Calculated properties

crystal, space group, functional, bulk modulus B0 [GPa]
orthorhombic intermetallic V2Mn3Al, Cmmm, PET-OMat-S (machine-learned potential), 139
tetragonal IrNi2ZnB (iridium nickel zinc boride), P4/mmm, PET-OMat-S (machine-learned potential), 193
monoclinic La2Al2Se3S, Cm, DFT-PBEsol, 67
hexagonal Mo2SnC (molybdenum tin carbide), P-6m2, PET-OMAD-S (machine-learned potential), 197